First-principles data

| crystal | case | method | remark | shortest N–Ta bond [Å] | maximum N–Ta bond length [Å] | d(N–Hf_ads) [Å] |
|---|---|---|---|---|---|---|
| θ-TaN(0001), with a full layer of NH in the places of the next N | surface N atom (bonded to 3 Ta, and to Hf of the adsorbate; level with the adsorbate-free surface's top heavy atom) beside the adsorbed product of the step N-H* + Hf(NMe2)4 → N-Hf(NMe2)3* + HNMe2, θ = 1.12 nm⁻² | r²SCAN+rVV10 | an idealized termination; the program warned about the relaxation's electronic state; the product may have lower forms | 2.04 | 2.09 | 2.16 |